crystal  symmetry  system  method  remark  result
Ga7AlAs8  F-43m  Au on Al's site, an ordered alloy, with the pure elements as reservoirs  HSE06  not checked against measurements  defect formation energy at mid-gap 2.59 eV; most stable charge state with the Fermi level at midgap -1 e; formation energy at the VBM for charge state 0 2.88 eV; formation energy at the VBM for charge state -1 3.34 eV; formation energy at the VBM for charge state -2 4.22 eV
alpha-gallia  R-3c  point defect Mn(i), with the pure elements as reservoirs  HSE06  a lower state may be missing; a hybrid suits this metal reservoir poorly; not checked against measurements  defect formation energy at mid-gap -0.36 eV; most stable charge state with the Fermi level at midgap 3 e; formation energy at the VBM for charge state +4 -9.05 eV; formation energy at the VBM for charge state +3 -7.32 eV; formation energy at the VBM for charge state +2 -4.63 eV; formation energy at the VBM for charge state +1 -0.39 eV
luzonite Ga0.75Al0.25As  -  point defect Sc(Ga), an ordered alloy, with the pure elements as reservoirs  HSE06  a hybrid suits this metal reservoir poorly; not checked against measurements  defect formation energy at mid-gap -0.66 eV; most stable charge state with the Fermi level at midgap 0.00 e; formation energy at the VBM for charge state 0 -0.66 eV
zircon-type ZrSiO4  -  point defect W(Si), in the growth that favours it most, with chemical potentials relative to the elements of -0.04 eV for W and -3.04 eV for Si  r²SCAN with HSE06 band edges  not checked against measurements  defect formation energy at mid-gap 1.71 eV
trigonal Te  P3121  interstitial Pd, with the pure elements as reservoirs  rev-vdW-DF2 with HSE06 band edges  an unsure finite-size correction; a lower state may be missing; not checked against measurements  defect formation energy at mid-gap 0.20 eV; most stable charge state with the Fermi level at midgap 0.00 e
cristobalite-like GeSe2  I-42d  interstitial Fe, with the pure elements as reservoirs  r²SCAN+rVV10 with HSE06 band edges  a lower state may be missing; not checked against measurements  defect formation energy at mid-gap 0.68 eV; most stable charge state with the Fermi level at midgap 1 e
rhombohedral barium titanium oxide  -  point defect Ag(Ba), with the pure elements as reservoirs  r²SCAN with HSE06 band edges  not checked against measurements  defect formation energy at mid-gap 7.00 eV; most stable charge state with the Fermi level at midgap -1 e
rhombohedral molybdenum(IV) sulfide  -  point defect I(S), on the 3a site with 3 Mo neighbours at a mean 2.40 Å, with the pure elements as reservoirs  rev-vdW-DF2 with HSE06 band edges  not converged with the cell's size; not checked against measurements  defect formation energy at mid-gap 2.21 eV; most stable charge state with the Fermi level at midgap 1 e